We ran r2SCAN+rVV10 with HSE06 band edges on a hydrogen interstitial defect (H$_\text{i}$) in VO$_{5}$P in P4/n, tetragonal (in the growth that favours it most) (remark: further charges may be stable) and found that its defect formation energy at mid-gap is -0.32 eV. When the (100) NiTaB surface in Cmcm, orthorhombic (NiTaB-terminated, with NiTaB beneath) is calculated with r2SCAN meta-GGA, the outward displacement of the outermost B atoms relative to the slab centre is -0.10 Å, the outward displacement of the outermost Ta atoms relative to the slab centre is -0.08 Å and the outward displacement of the outermost Ni atoms relative to the slab centre is -0.13 Å. We ran r2SCAN with HSE06 band edges on nitrogen-site carbon (C$_\text{N}$) in AlN and found that its PL FWHM (300 K, electron capture, initial charge 0) is 0.56 eV. When the sulfur-oxygen pair (S$_\text{P}$–O$_\text{P}$) in GaP is calculated with HSE06 hybrid DFT (remark: the host may rearrange around O_P–S_P(0)), the metastable (0/+) thermodynamic transition level above the valence band edge is 0.58 eV and the metastable (0/+) thermodynamic transition level below the conduction band edge is 1.66 eV. When a molybdenum-on-zinc antisite (Mo$_\text{Zn}$) in Mo$_{2}$ZnO$_{7}$ in P2$_{1}$, monoclinic (in the growth that favours it most) is calculated with r2SCAN with HSE06 band edges, the formation energy in the +4 charge state with the Fermi level at the valence band maximum is -6.67 eV, the formation energy in the +3 charge state with the Fermi level at the valence band maximum is -4.94 eV, the formation energy in the +2 charge state with the Fermi level at the valence band maximum is -2.95 eV, the formation energy in the +1 charge state with the Fermi level at the valence band maximum is -0.31 eV, the formation energy in the 0 charge state with the Fermi level at the valence band maximum is 3.48 eV and the formation energy in the -1 charge state with the Fermi level at the valence band maximum is 7.73 eV. When selenium-site arsenic (As$_\text{Se}$) in Sc$_{2}$Se$_{3}$ in Fddd, orthorhombic (site 32h at 0.12 0.37 0.21) is calculated with DD-RSH-CAM (remark: further charges may be stable), the (0/3+) thermodynamic transition level above the valence band edge is 0.23 eV, the (0/3+) thermodynamic transition level below the conduction band edge is 1.48 eV, the (−/0) thermodynamic transition level above the valence band edge is 0.61 eV and the (−/0) thermodynamic transition level below the conduction band edge is 1.10 eV. When the (100) Sc$_{5}$As$_{2}$Se surface in Pnma, orthorhombic (terminated by a half-occupied layer of Sc, with Se beneath and, on the other side, terminated by a half-occupied layer of Sc, with 2 As beneath) is calculated with r2SCAN meta-GGA, the avg. surface energy γ$_{s}$ is 1.23 J/m2 and the directionally averaged mean tensile surface stress f is 1.6 N/m. We ran r2SCAN+rVV10 with HSE06 band edges on the sulfur self-interstitial (S$_\text{i}$) in As$_{2}$SeS$_{2}$ in P2$_{1}$/c, monoclinic (in the growth that favours it most) and found that its formation energy in the +2 charge state with the Fermi level at the valence band maximum is 0.45 eV, its formation energy in the +1 charge state with the Fermi level at the valence band maximum is 0.59 eV, its formation energy in the 0 charge state with the Fermi level at the valence band maximum is 0.81 eV and its formation energy in the -2 charge state with the Fermi level at the valence band maximum is 4.72 eV. We ran r2SCAN meta-GGA on the (101) surface of Ca2Al3Si4 in Cmc21 (ending in half a plane of Ca over Si) and found that its E$_{vac}$ − E$_{F}$ is 3.8 eV. When the (101) ZnPt$_{5}$As surface in P4/mmm, tetragonal (Pt-terminated, with Pt and ZnAs beneath and, on the other side, Pt-terminated, with Pt and Pt beneath) is calculated with r2SCAN meta-GGA, the avg. surface energy γ$_{s}$ is 1.72 J/m2 and the directionally averaged mean tensile surface stress f is 1.2 N/m. We ran r2SCAN meta-GGA on the (110) Pd$_{4}$LaSr surface in F$\bar{4}$3m, cubic (terminated by 2 Pd, with SrLaPd$_{2}$ beneath) and found that its E$_{vac}$ − E$_{F}$ is 3.3 eV. When the (01-12) surface of Sc2(SO4)3 in R-3c (ending in O over SO2) is calculated with r2SCAN meta-GGA, the theoretical electronic band gap of the surface is 4.57 eV. We ran r2SCAN meta-GGA on the (11$\bar{2}$0) IrMgSr$_{3}$O$_{6}$ surface in R$\bar{3}$c, rhombohedral (terminated by 2 Sr, with 2 O beneath) and found that its local magnetic moment of the topmost Ir atoms is 0.46 μ_B. When interstitial H in NaAgZnF4 in Imma is calculated with r2SCAN with HSE06 band edges, the number of unpaired electrons in the +1 charge state is 0.00, the number of unpaired electrons in the 0 charge state is 1 and the number of unpaired electrons in the -1 charge state is 0.00. When lithium-site magnesium (Mg$_\text{Li}$) in AlLiK$_{2}$H$_{6}$ in R$\bar{3}$m, rhombohedral is calculated with HSE06 hybrid DFT, the (0/+) thermodynamic transition level above the valence band edge is 3.59 eV and the (0/+) thermodynamic transition level below the conduction band edge is 0.10 eV. When cadmium-site lithium (Li$_\text{Cd}$) in BeCd$_{3}$Se$_{4}$ in P$\bar{4}$3m, cubic is calculated with r2SCAN+rVV10 with HSE06 band edges (remark: further charges may be stable), the number of unpaired electrons in the 0 charge state is 1 and the number of unpaired electrons in the -1 charge state is 0.00.